DFT results

Crystal	Symmetry	System	Theory	Remark	Result
V$_4$AuSiC$_2$	P$\bar{6}$m2, hexagonal	-	r²SCAN	-	unit-cell parameter a 2.947 angstrom; lattice constant c 12.57 angstrom
Ga3P2As	Pmn21	neutral P interstitial, 24-atom cell, from the pure elements	SevenNet-l3i5 (machine-learned potential)	-	formation energy E$_f$ 2.49 eV
Hf$_3$GeO$_8$	I$\bar{4}$2m, tetragonal	Lu atom occupying a Hf lattice site (8-fold site), 1 in 12	rVV10	doubtful: the moment doesn't fit the electron count, so bands are partly filled on this k-mesh	calculated largest gap near E$_F$ 4.613 eV; calculated gap between the highest occupied and lowest unoccupied levels 0.000 eV
Y$_3$MnAl$_3$SiGe	P$\bar{6}$, hexagonal	-	PBEsol+DMFT	-	max. long-lived d moment (PM state) 2.245 Bohr magnetons; max. d-shell μ$_{inst}$ 2.747 Bohr magnetons
MgLaPd2Zn	I-4m2	(100) surface, 6.0 Å film	GGA-PBEsol	-	work function φ 3.73 eV
Ti$_2$In$_5$	P4/mbm, tetragonal	Hf atom occupying a Ti lattice site, 1 in 8	PET-MAD-S 1.6 (machine-learned potential)	-	ΔE$_{sub}$ 0.01 eV
copper fluorosilicate	P$\bar{1}$, triclinic	O atom occupying a F lattice site (site 1 of 3), 4.17% O	PBEsol+D3	doubtful	net spin magnetic moment per cell 1 Bohr magnetons; largest single-site spin moment (m$_{max}$) 0.743 Bohr magnetons
Hf5SSe8Te	Cm	sheet, 2 layers	rVV10	-	ionization potential (IP) 5.55 eV